Within WC, NbGeC2 (space group P3m1) is found to have a DOS near E_F (about ±0.4 eV) of 0.335 states/eV per atom.

tetragonal ZrCu2Ni2In (space group P-4m2) was studied in PBEsol (remark: doubtful: the average over energy may be far from the value at the Fermi level itself, and can even change the other way), where its DOS near E_F (about ±0.4 eV) equals 0.629 states/eV per atom.

Within rev-vdW-DF2, hexagonal Mo3ReS8 (space group P-6m2) is found to have a DOS near E_F (about ±0.4 eV) of 0.293 states/eV per atom.

monoclinic TiSn3S4Se4 (space group Pm) was studied in rev-vdW-DF2, where its DOS near E_F (about ±0.4 eV) equals 0.261 states/eV per atom.

Within r2SCAN, orthorhombic PbCu2O3 (space group Pmmn) is found to have a DOS near E_F (about ±0.4 eV) of 0.325 states/eV per atom.

orthorhombic AuIn2 (space group Pnma) ((100) biaxial strain, ε = +1.6%) was studied in TM, where its DOS near E_F (about ±0.4 eV) equals 0.403 states/eV per atom.

Zr3TiCo4Ge4 (space group Pm) (+2.4% uniaxial strain along [100], other dimensions held) was studied in MS1, where its DOS near E_F (about ±0.4 eV) equals 0.659 states/eV per atom.

IrTl2BiO8 (space group Cmmm) was studied in PBEsol, where its DOS near E_F (about ±0.4 eV) equals 0.338 states/eV per atom, its spin polarization around the Fermi energy equals 16.61 % and its largest on-site spin moment equals 0.598 μB.

Within PBEsol, orthorhombic Sr2PdGa3 (space group Fmmm) is found to have a DOS near E_F (about ±0.4 eV) of 0.674 states/eV per atom and a total-energy difference E − E_P-6m2 of 22.85 meV/atom.

Within r2SCAN, triclinic C12H12Br4CuN2 (space group P-1) is found to have a DOS near E_F (about ±0.4 eV) of 0.086 states/eV per atom.

hexagonal Ga5Sb3S (space group P63/mcm) was studied in r2SCAN, where its DOS near E_F (about ±0.4 eV) equals 0.415 states/eV per atom.

Within r2SCAN, tetragonal ordered Ir3Sn0.5Ge0.5 (space group P42/mcm) is found to have a DOS near E_F (about ±0.4 eV) of 0.625 states/eV per atom and a relative energy E_rel (reference: I-42m ordering) of 16.17 meV/atom.

Within PBEsol, monoclinic CoNiCu3 (space group Cm) is found to have a DOS near E_F (about ±0.4 eV) of 0.704 states/eV per atom, a spin polarization around the Fermi energy of -47.78 % and a largest on-site spin moment of 1.639 μB.

V3Se (space group I-42m) (+1.5% uniaxial strain along [001]) was studied in PBEsol, where its DOS near E_F (about ±0.4 eV) equals 0.941 states/eV per atom, its strain energy equals 2.099 meV/atom and its uniaxial stress (tension positive) equals 3.155 GPa.

cubic Rh4Co4Hg4Al3Ga (space group P-43m) (P = 3 GPa) was studied in PBEsol (remark: doubtful: the average over energy may be far from the value at the Fermi level itself, and can even change the other way), where its DOS near E_F (about ±0.4 eV) equals 0.857 states/eV per atom.

orthorhombic SrPdFeAs2 (space group F222) (+2.4% [001] uniaxial strain, lateral dimensions fixed) was studied in PBEsol, where its DOS near E_F (about ±0.4 eV) equals 0.583 states/eV per atom, its largest on-site spin moment equals 2.288 μB, its strain energy equals 1.717 meV/atom and its uniaxial stress (tension positive) equals 1.398 GPa.

tetragonal Y6CuAuAl4 (space group I4/mmm) (with the lattice vectors of Sc6CuAuAl4) was studied in HSEsol, where its DOS near E_F (about ±0.4 eV) equals 0.414 states/eV per atom.

Within HSE06, Y3Co7Au2 (space group R-3m) is found to have a DOS near E_F (about ±0.4 eV) of 0.369 states/eV per atom, a spin polarization around the Fermi energy of 8.01 % and a largest on-site spin moment of 2.018 μB.

hexagonal AuCuIn (space group P-6m2) was studied in LDA, where its DOS near E_F (about ±0.4 eV) equals 0.269 states/eV per atom.

Within LDA, monoclinic HfTa2W8 (space group C2/m) is found to have a DOS near E_F (about ±0.4 eV) of 0.519 states/eV per atom.

Within MGGAC, trigonal GeW4Se10 (space group P-3m1) (with the lattice vectors of HfW4Se10) is found to have a DOS near E_F (about ±0.4 eV) of 0.408 states/eV per atom.

Within PBEsol+SOC, hexagonal Cu2GaFeO4 (space group P-6m2) is found to have a DOS near E_F (about ±0.4 eV) of 0.452 states/eV per atom, a largest on-site spin moment of 3.534 μB and a magnitude of the largest atomic orbital magnetic moment of 0.039 μB.

Within HSE06, CoNi2Cu3Al6 (space group Pm) (+3% biaxial strain in the (001) plane) is found to have a DOS near E_F (about ±0.4 eV) of 0.198 states/eV per atom, a spin polarization around the Fermi energy of -7.26 % and a largest on-site spin moment of 1.369 μB.

orthorhombic TaNb2MoW12 (space group Fmmm) (P = 16 GPa) was studied in optB86b-vdW, where its DOS near E_F (about ±0.4 eV) equals 0.425 states/eV per atom.

trigonal Hf2ZrNbS8 (space group P3m1) (+0.8% strain applied along the [1-100] axis) was studied in vdW-DF2, where its DOS near E_F (about ±0.4 eV) equals 0.238 states/eV per atom.

hexagonal ErTi3N4 (space group P63/mmc) was studied in PBEsol, where its DOS near E_F (about ±0.4 eV) equals 0.933 states/eV per atom, its spin polarization around the Fermi energy equals -63.16 % and its largest on-site spin moment equals 2.536 μB.

Within HSE06+D3(BJ), C10H6Br2AgI4N2 (space group P-1) (on the lattice of C10H6Br2CuI4N2) (remark: doubtful: a missing or small moment may come from starting with too little spin, or none) is found to have a DOS near E_F (about ±0.4 eV) of 0.112 states/eV per atom.

monoclinic Ge2Si7C3 (space group Cm) was studied in optB88-vdW, where its DOS near E_F (about ±0.4 eV) equals 0.111 states/eV per atom.

Within r2SCAN, monoclinic Ba3Sr3Ir3Al2Ga (space group Cm) is found to have a DOS near E_F (about ±0.4 eV) of 0.768 states/eV per atom.

Within r2SCAN, monoclinic Sr2YScAg4Zn4 (space group C2/m) (shear strain of +3.38% between the [001] and [010] directions) is found to have a DOS near E_F (about ±0.4 eV) of 0.703 states/eV per atom, a strain energy of 1.506 meV/atom and a shearing stress (τ) of 0.609 GPa.

Within r2SCAN, orthorhombic ZrNiGe (space group Pnma) (+1% strain applied along the [010] axis) is found to have a DOS near E_F (about ±0.4 eV) of 0.447 states/eV per atom, a strain energy of 0.854 meV/atom and a uniaxial stress (tension positive) of 1.810 GPa.

Within r2SCAN, monoclinic RhAgP2O8 (space group C2/m) ((001) biaxial strain, ε = +3%) (remark: doubtful) is found to have a DOS near E_F (about ±0.4 eV) of 0.443 states/eV per atom and a strain energy of 11.17 meV/atom.